First-principles data

formula & symmetry & system & theory & remark & result & experiment \\
\hline
HgZnSSe & R3m, #160 & neutral V_Se, 28-site supercell, all Δμ = 0 relative to the elemental phases & LDA & doubtful: it includes the strain energy of another functional's geometry & defect formation energy 2.6 eV & - \\
ilmenite-type LiTaO3(11-20) & R-3, #148 & 7.9 Å slab & AM05 & - & theoretical band gap 4.1 eV & bulk LiTaO3 (R3c): band gap = 4.7 eV \\